Computed values

carbon dioxide in C2/c / r2SCAN / crystal density: 3.173 g/cm³ / nearest-neighbor distance averaged over all atoms: 1.372 Å / unit-cell edge length a: 7.155 Å / cell parameter along the b axis: 3.884 Å / lattice parameter c: 7.250 Å / β angle of the conventional unit cell: 113.9 degrees [experiment: CO2 (solid, Pa-3): density 1564 kg/m³, or 1.564 g/cm³ (194.25 K, solid at equilibrium with its vapour)]
MnBC in P-6m2 / MACE-MPA-0 (machine-learned potential) / formation energy: -0.02 eV atom⁻¹
ScInAlN3 in Imm2, +0.8% uniaxial strain along [001] / PBEsol / longest Sc bond length in the first coordination shell: 2.304 Å / average strain perpendicular to the loading direction: -0.186 %
Ga5AlN6 in Cm / PET-MAD-S 1.6 (machine-learned potential) / compression modulus: 192 GPa
Sr-Sn-Bi compound SrSnBi2 in I4/mmm, -0.8% uniaxial strain along [110] / PBEsol / density of states within about 0.2 eV of the Fermi energy: 0.592 states/eV per atom / ΔE vs. the undeformed cell: 0.230 meV/atom / tension-positive uniaxial stress: -0.402 GPa
HfSi3C2Ge2 in P3m1 / PBEsol / unit-cell edge length a: 3.106 Å / lattice parameter c: 13.98 Å / crystal density: 6.140 g/cm³ / nearest-neighbor distance averaged over all atoms: 2.126 Å
silicon carbide in P63/mmc / r2SCAN / density of states within about 0.2 eV of the Fermi energy: 0.108 states/eV per atom
CdIn2SiO4 in P-3m1 / LDA (remark: doubtful) / electronic density of states at the Fermi level N(EF): 0.277 states/eV per atom
Hf-Ta-Fe compound HfTaFe4 in P63mc, +1.5% biaxial strain in the (0001) plane, other dimensions held / PET-OMat-S (machine-learned potential) / ΔE vs. the undeformed cell: 4.906 meV/atom / average in-plane normal stress (+ tensile, − compressive): 4.084 GPa
ordered Ta0.5Nb0.5As0.25P0.75 in C2, +2% uniaxial strain along [100] / PBE (remark: doubtful) / density of states within about 0.2 eV of the Fermi energy: 0.105 states/eV per atom
BiSbSe3, sheet / PBE / calculated minimum direct energy gap: 1.064 eV
Ge3C5 in P-43m / GFN1-xTB (tight binding) / average electron effective mass: 0.77 mₑ
ordered K0.5Rb0.5CoF3 in Fm-3m / PBEsol / cell volume per atom: 13.3 Å3/atom
InGaAlAs3 (indium gallium aluminum arsenide) in Cm / PBEsol / directionally averaged hole effective mass (harmonic mean): 0.093 mₑ / Hill-averaged shear modulus GH: 35.55 GPa / VRH Young's modulus: 90.25 GPa / Poisson's ratio (Hill): 0.270 / theoretical Vickers hardness (Hv, empirical model): 5.368 GPa
Na2PdC2 in P-3m1 / PBE / average electron effective mass: 0.23 mₑ
Pb3HfTi2O9 in P4/mmm / PBE / unit-cell edge length a: 4.051 Å / lattice parameter c: 12.02 Å / crystal density: 8.752 g/cm³ / nearest-neighbor distance averaged over all atoms: 2.151 Å